Task: estimate the DFT (PBEsol) result for the (100) surface of HgSe (space group Pmmn) (4.3 Å film).
Answer: surface energy σ 0.2 J/m^2